First-principles data

Q: What does DFT-r2SCAN give for Rb₂HfSi₃O₉ (P6₃/m)?
A: The stabilisation energy of the self-trapped hole relative to the delocalised hole is 0.85 eV and the depth of the in-gap state of the self-trapped hole is 2.27 eV.

Task: estimate the DFT-r2SCAN result for SrYPd6 (P4/mmm).
Answer: bulk elastic modulus 111 GPa

Q: What does DFT-r2SCAN give for KInB2N2 (P63/mmc)?
A: The volumetric mass density is 2.67 g/cm³, the E_compound − E_competing phases is 22 meV per atom, the cohesive energy of the solid is 5.18 eV/atom and the DOS(E_F) is 0.10 per eV per atom.

Q: What does DFT-r2SCAN give for OsIr₃ (101̄0) (P6₃/mmc)?
A: The WF is 5.46 eV.

Q: What does r²SCAN+rVV10 give for Bi₅Se₈ (R3̄m)?
A: The formation energy from the elements is -0.37 eV/atom.

Q: What does DFT-r2SCAN give for SrMg₂Si₂ (I4/mmm)?
A: The V/N is 22.6 Å³ per atom.

Task: estimate the r²SCAN+rVV10 result for Hg2CdZnTe4 (I-42m).
Answer: V/N 32.9 Å³ per atom

Task: estimate the DFT-HSE06 result for calcite CaCO₃ (R3̄c).
Answer: formation energy from the elements -2.35 eV/atom
When it is measured, the formation enthalpy is -1210 kJ/mol (298 K).